Boltzmann equation in r2SCAN+U, with Mg's mass set to 300 run on MgMo2O4 [Fd-3m], temperature: 300, mass of: Mg, mass: 300.0 finished: mean width of the phonons, as a share of their frequency, at 300 K by the Boltzmann equation in r2SCAN+U, with one element's mass changed = 0.74 %, share of the lattice thermal conductivity that is tunnelling between modes at 300 K by the Boltzmann equation in r2SCAN+U, with one element's mass changed = 2.10 %, share of the heat-carrying phonons' scattering that is by four-phonon collisions at 300 K by the Boltzmann equation in r2SCAN+U, with one element's mass changed = 12.1 %, free path beyond which half of the heat is carried at 300 K by the Boltzmann equation in r2SCAN+U, with one element's mass changed = 129.4 nm
Boltzmann equation in r2SCAN+U, with Co's mass set to 24.3 run on CoMn2O4 [I4_1/amd], temperature: 300, mass of: Co, mass: 24.3 finished: mean width of the phonons, as a share of their frequency, at 300 K by the Boltzmann equation in r2SCAN+U, with one element's mass changed = 1.04 %, share of the lattice thermal conductivity that is tunnelling between modes at 300 K by the Boltzmann equation in r2SCAN+U, with one element's mass changed = 2.57 %, share of the heat-carrying phonons' scattering that is by four-phonon collisions at 300 K by the Boltzmann equation in r2SCAN+U, with one element's mass changed = 4.9 %, free path beyond which half of the heat is carried at 300 K by the Boltzmann equation in r2SCAN+U, with one element's mass changed = 105.7 nm
Boltzmann equation in r2SCAN+U, with O's mass set to 27 run on Ni2GeO4 [Fd-3m], temperature: 300, mass of: O, mass: 27.0 finished: mean width of the phonons, as a share of their frequency, at 300 K by the Boltzmann equation in r2SCAN+U, with one element's mass changed = 0.72 %, share of the lattice thermal conductivity that is tunnelling between modes at 300 K by the Boltzmann equation in r2SCAN+U, with one element's mass changed = 2.23 %, share of the heat-carrying phonons' scattering that is by four-phonon collisions at 300 K by the Boltzmann equation in r2SCAN+U, with one element's mass changed = 3.4 %, free path beyond which half of the heat is carried at 300 K by the Boltzmann equation in r2SCAN+U, with one element's mass changed = 76.6 nm
Boltzmann equation in r2SCAN+U, with O's mass set to 4 run on Lu2NiMnO6 [P21/c], temperature: 300, mass of: O, mass: 4.0 finished: mean width of the phonons, as a share of their frequency, at 300 K by the Boltzmann equation in r2SCAN+U, with one element's mass changed = 1.51 %, share of the lattice thermal conductivity that is tunnelling between modes at 300 K by the Boltzmann equation in r2SCAN+U, with one element's mass changed = 2.12 %, share of the heat-carrying phonons' scattering that is by four-phonon collisions at 300 K by the Boltzmann equation in r2SCAN+U, with one element's mass changed = 12.0 %, free path beyond which half of the heat is carried at 300 K by the Boltzmann equation in r2SCAN+U, with one element's mass changed = 123.0 nm
Boltzmann equation in r2SCAN+U, with Mg's mass set to 87.6 run on MgNi2F6 [P-31m], temperature: 300, mass of: Mg, mass: 87.6 finished: mean width of the phonons, as a share of their frequency, at 300 K by the Boltzmann equation in r2SCAN+U, with one element's mass changed = 1.49 %, share of the lattice thermal conductivity that is tunnelling between modes at 300 K by the Boltzmann equation in r2SCAN+U, with one element's mass changed = 3.04 %, share of the heat-carrying phonons' scattering that is by four-phonon collisions at 300 K by the Boltzmann equation in r2SCAN+U, with one element's mass changed = 4.6 %, free path beyond which half of the heat is carried at 300 K by the Boltzmann equation in r2SCAN+U, with one element's mass changed = 32.9 nm
Boltzmann equation in r2SCAN+U, with V's mass set to 24.3 run on VO [Pmmn], temperature: 300, mass of: V, mass: 24.3 finished: mean width of the phonons, as a share of their frequency, at 300 K by the Boltzmann equation in r2SCAN+U, with one element's mass changed = 0.33 %, share of the lattice thermal conductivity that is tunnelling between modes at 300 K by the Boltzmann equation in r2SCAN+U, with one element's mass changed = 0.15 %, share of the heat-carrying phonons' scattering that is by four-phonon collisions at 300 K by the Boltzmann equation in r2SCAN+U, with one element's mass changed = 10.6 %, free path beyond which half of the heat is carried at 300 K by the Boltzmann equation in r2SCAN+U, with one element's mass changed = 52.0 nm
Boltzmann equation in r2SCAN+U, with Cr's mass set to 238 run on CrUO4 [Pbcn], temperature: 300, mass of: Cr, mass: 238.0 finished: mean width of the phonons, as a share of their frequency, at 300 K by the Boltzmann equation in r2SCAN+U, with one element's mass changed = 1.07 %, share of the lattice thermal conductivity that is tunnelling between modes at 300 K by the Boltzmann equation in r2SCAN+U, with one element's mass changed = 3.05 %, share of the heat-carrying phonons' scattering that is by four-phonon collisions at 300 K by the Boltzmann equation in r2SCAN+U, with one element's mass changed = 2.4 %, free path beyond which half of the heat is carried at 300 K by the Boltzmann equation in r2SCAN+U, with one element's mass changed = 75.9 nm
Boltzmann equation in r2SCAN+U, with Ba's mass set to 300 run on Ba2Cu7(AsO4)6 [P-1], temperature: 300, grain: 50, mass of: Ba, mass: 300.0 finished: mean width of the phonons, as a share of their frequency, at 300 K by the Boltzmann equation in r2SCAN+U, with one element's mass changed = 2.80 %, share of the lattice thermal conductivity that is tunnelling between modes at 300 K by the Boltzmann equation in r2SCAN+U, with one element's mass changed = 23.94 %, share of the heat-carrying phonons' scattering that is by four-phonon collisions at 300 K by the Boltzmann equation in r2SCAN+U, with one element's mass changed = 16.0 %, free path beyond which half of the heat is carried at 300 K by the Boltzmann equation in r2SCAN+U, with one element's mass changed = 31.7 nm